formula	symmetry	method	max ν_NQR(²⁰⁹Bi) [MHz]
tetragonal bismuth oxychloride	P4/nmm	DFT (r2SCAN)	23.9
Cs4AuBi3	P21	r2SCAN+rVV10	181.3